DFT results

monoclinic Y3InTe2 (space group C2/m, no. 12), temperature: 300 by r2SCAN+rVV10 (remark: without scattering by electrons; metallic, and in good metals electrons carry most of the heat; the lattice part leaves out scattering by electrons, so may be too high) => lattice thermal conductivity in its best direction at 300 K by the Boltzmann equation in r2SCAN 12.65 W/(m K), mean lattice thermal conductivity with one isotope of each element at 300 K by the Boltzmann equation in r2SCAN 11.64 W/(m K), lattice thermal conductivity along a at 300 K by the Boltzmann equation in r2SCAN 12.21 W/(m K), lattice thermal conductivity along b at 300 K by the Boltzmann equation in r2SCAN 9.93 W/(m K), lattice thermal conductivity along c at 300 K by the Boltzmann equation in r2SCAN 12.40 W/(m K)
monoclinic CdZn2S3 (space group Cc, no. 9) by r2SCAN meta-GGA => lattice thermal conductivity in its best direction at 300 K by the Boltzmann equation in r2SCAN 11.38 W/(m K)
cubic HgIn2S4 (space group Fd-3m, no. 227) by r2SCAN+rVV10 => lattice thermal conductivity in its best direction at 300 K by the Boltzmann equation in r2SCAN 1.70 W/(m K)
tetragonal Ag2CdGeSe4 (space group I-4, no. 82), temperature: 300 by r2SCAN meta-GGA => lattice thermal conductivity in its best direction at 300 K by the Boltzmann equation in r2SCAN 0.47 W/(m K), mean lattice thermal conductivity with one isotope of each element at 300 K by the Boltzmann equation in r2SCAN 0.45 W/(m K), share of the heat-carrying phonons' scattering that is by four-phonon collisions at 300 K by the Boltzmann equation in r2SCAN 36.0 %, free path beyond which half of the heat is carried at 300 K by the Boltzmann equation in r2SCAN 5.8 nm, lattice thermal conductivity along a at 300 K by the Boltzmann equation in r2SCAN 0.43 W/(m K), lattice thermal conductivity along b at 300 K by the Boltzmann equation in r2SCAN 0.43 W/(m K)
tetragonal CuAl2AsSe2 (space group I-4m2, no. 119) by r2SCAN meta-GGA => lattice thermal conductivity in its best direction at 300 K by the Boltzmann equation in r2SCAN 9.89 W/(m K)
tetragonal ZrSn2O6 (space group P4_2/mnm, no. 136) by r2SCAN meta-GGA => lattice thermal conductivity in its best direction at 300 K by the Boltzmann equation in r2SCAN 29.79 W/(m K)
tetragonal Mg2SnSiP4 (space group I-4, no. 82) by r2SCAN meta-GGA => lattice thermal conductivity in its best direction at 300 K by the Boltzmann equation in r2SCAN 17.06 W/(m K)
tetragonal Sr2GaTaO6 (space group I4/m, no. 87) by r2SCAN meta-GGA => lattice thermal conductivity in its best direction at 300 K by the Boltzmann equation in r2SCAN 5.16 W/(m K)
RuSe2 (space group Pa-3) by r2SCAN meta-GGA => lattice thermal conductivity in its best direction at 300 K by the Boltzmann equation in r2SCAN 22.23 W/(m K)
tetragonal Ag2MgSiTe4 (space group I-42m, no. 121) by r2SCAN+rVV10 => lattice thermal conductivity in its best direction at 300 K by the Boltzmann equation in r2SCAN 1.09 W/(m K)
chalcopyrite CuGaSe2 (space group I-42d) by r2SCAN meta-GGA => lattice thermal conductivity in its best direction at 300 K by the Boltzmann equation in r2SCAN 8.81 W/(m K)
cubic La3Au3Sb4 (space group I-43d, no. 220) by r2SCAN+rVV10 => lattice thermal conductivity in its best direction at 300 K by the Boltzmann equation in r2SCAN 1.60 W/(m K)